formula & symmetry & system & method & remark & result \\
\hline
PbTi₂O₅ & Pmmn, orthorhombic & (100) slab, 7.4 Å thick layer & DFT-PBEsol & - & calculated direct band gap 2.752 eV \\
BaSr2GaO4F & I4/mcm & Pb substituting for Ga, 1 in 4 & DD-r2SCANH & - & calculated E_LUMO − E_HOMO 2.788 eV; total magnetic moment per cell 1 μ_B; largest local magnetic moment (spin contribution) 0.197 μ_B \\
Mg2InN & - & (11-20) film, about 8 Å thick (on the ordered crystal's own axes) & DFT-HSE06 & - & calculated energy gap 0.00 eV \\
NbV₂Ru₆Zn₃ & Immm, orthorhombic & - & DFT-r2SCAN & - & bulk modulus B_0 244 GPa \\
scheelite-type ScVO4 & I41/a & La substituting for V, 1 in 8 & PBE0 & doubtful: the k-mesh, or the interpolation on it, may be too coarse & calculated E_LUMO − E_HOMO 0.760 eV \\
NaPt₃O₄ & Pm3̄n, cubic & Sn atom occupying a Pt lattice site (SnPt), 1 out of 12 & DFT-r2SCAN & - & a-axis lattice constant 5.729 Å; ⟨d⟩ from the doped site to its 4 NNs 2.077 Å; volume change per atom 1.555 % \\
Nb₅WMo₄ & P4/mmm, tetragonal & (101) slab, 6.3 Å thick layer & PET-OMAD-S (machine-learned potential) & - & surface energy per unit area 3.19 J/m² \\
Ba₂Au₄ZnGe₃ & P4̄m2, tetragonal & neutral Zn on the Au site (ZnAu) (site 2 of 3), 30-atom host supercell & DFT-r2SCAN & - & average outward displacement of the defect's nearest neighbors -0.016 Å; maximum host-atom displacement Δr_max 0.054 Å \\
Co₃Pd₅Ni₂ & P3m1, trigonal & Ag atom occupying a Ni lattice site (AgNi) (site 1 of 2), doped with 16.7% silver & DFT-r2SCAN & - & mean density of states in a window of roughly ±0.4 eV centred on E_F 1.039 states/eV per atom; degree of spin polarisation around E_F -61.78 %; total magnetic moment per cell 25.96 μ_B; largest local magnetic moment (spin contribution) 2.176 μ_B \\
Ba₆GaBi₂ & P6̄2m, hexagonal & - & MS-PBEl & - & mean density of states in a window of roughly ±0.4 eV centred on E_F 1.006 states/eV per atom \\
Cs₃F₂Cl & P3̄m1, trigonal & (101̄0) slab, 15.2 Å thick layer & DFT-PBEsol & - & ionization potential 5.40 eV \\
Nb₃Ga₂C & P4₁32, cubic & W atom occupying a Nb lattice site (WNb), 1 out of 12 & rVV10 & - & substitution energy E_sub 1.11 eV \\
gallium tantalate (GaTaO₄) & I4₁md, tetragonal & (110) slab, 11.6 Å thick layer & DFT-HSE06 & - & surface energy per unit area 1.06 J/m² \\
elpasolite-type K₂LiFeF₆ & Fm3̄m, cubic & neutral vacancy on the Li sublattice (VLi), 40-atom supercell, referenced to the pure elements & DFT-r2SCAN & doubtful & E_f 5.84 eV \\
ZnGaAsS & R3m, rhombohedral & (112̄0) slab, 13.7 Å thick layer & DFT-HSE06 & - & mean nearest-neighbour distance 2.357 Å; vertical distance between the film's topmost and bottommost nuclei 12.50 Å; minimum interatomic distance 2.271 Å \\
Ag₂AlAsS₄ & P1, triclinic & P atom occupying an As lattice site (PAs), 1 out of 4 & GW (G0W0 from r2SCAN) & doubtful: the cells may differ in a second way, such as a distortion that only some of them made, so their differences needn't come from the stated change & calculated largest gap near E_F 2.119 eV; calculated E_LUMO − E_HOMO 2.119 eV \\